Simulation summary

At the r2SCAN-D4//ωB97X-D3(BJ) level, gaseous GaMe2(OMe) (name: methoxodimethylgallium) (remark: not checked against measurements; the ion is at best metastable) shows an electron affinity E(optimized neutral) − E(optimized anion) of 0.12 eV and a vertical detachment energy (VDE) of the anion of 0.99 eV.
At the HSE06 on r2SCAN geometries level, an O vacancy holding one H (charge 0; as H on metal; the missing O was bonded to 2 In and 2 Ga; nearest metals Ga at 1.9 Å, Ga at 2.1 Å, In at 2.2 Å, In at 2.6 Å and Ga at 3.4 Å) in a-InGaO (In:Ga = 2:1) (remark: not checked against measurements; a learned potential made the glass; it may ionize in a larger cell; this form is never the stable one in HSE06) shows an rms EPR linewidth ΔB_rms (whole pattern, In, Ga and H hyperfine structure) of 492.6 mT, a standard deviation of the complete electron paramagnetic resonance line shape from hyperfine coupling to all indium, gallium and hydrogen nuclei but the single largest contributor of 31.3 mT and a spin participation number divided by the number of atoms in the cell (N ≈ 180) of 0.034.
According to r2SCAN+rVV10 on r2SCAN geometries, an added Cu atom in borophosphosilicate glass, 3 B + 2 P per 14 Si (Fermi level at mid-gap) (remark: not checked against measurements; the glass is a bond-switching model) has a charge state with the lowest formation energy of 1 e.
According to HSE06 on r2SCAN geometries, an O atom (bonded to 2 In, 1 Ga and 1 Zn; 2.61 Å from the defect) at interstitial H (charge -1; as H on metal; nearest metals In at 1.8 Å, Zn at 2.7 Å, Zn at 2.7 Å, Ga at 2.9 Å and Ga at 3.3 Å) in reduced-density amorphous InGaZnO4 (ρ = 5.24 g cm⁻³) (remark: such values missed their lab check; a learned potential made the glass; usually not the lowest form at this charge; the sign means little, as η is near 1) has an oxygen-17 quadrupolar coupling C_Q of 2.62 MHz.
According to CCSD(T)//ωB97X-D3(BJ), the gas-phase electron-impact dissociative ionization TiF2(OH) + e⁻ → F⁺ + TiF(OH) + 2e⁻ (remark: not checked against measurements) has a minimum energy thermochemically required for the reaction at 0 K of 23.81 eV.
According to harmonic transition-state theory on r2SCAN+rVV10//rev-vdW-DF2, the reaction Mo(Cp)* → Mo* + (Cp)* on Si-terminated hexagonal MoSi2(10-11) (remark: the same calculation in rev-vdW-DF2 missed its lab check on barriers; only an estimate, as no saddle converged) has a log₁₀ of the forward rate constant kf (s⁻¹) at 200 °C of -14.3, a log₁₀ of the forward rate constant kf (s⁻¹) at 300 °C of -9.6, a log₁₀ of the forward rate constant kf (s⁻¹) at 400 °C of -6.2 and a log10(k_rev/s⁻¹) at 300 °C, per site at unit coverages of 11.2.
According to r2SCAN, one N atom replacing one O atom in amorphous In-Ga-Zn oxide (In:Ga:Zn atomic ratio 1:1:4) (at an O site originally bonded to Ga at 1.85 Å, Ga at 1.85 Å, Zn at 1.92 Å) (remark: a learned potential made the glass; not checked against measurements, and a related check on crystals missed; a single hole may be bound too weakly; one site in one model) has an effective two-electron correlation energy (U_eff) of 0.46 eV.
At the LDA level, Ce-doped polar orthorhombic Hf0.5Zr0.5O2 (Pca2₁) with Ce on 6.25% of cation sites (clamped to the polar phase's (001) plane at +2% biaxial strain, in its own lowest orientation, one quasi-random Hf15Zr15Ce2O64 cell) (remark: not checked against measurements) shows a total energy relative to the ferroelectric orthorhombic (Pca2_1) film of -10.5 meV per formula unit.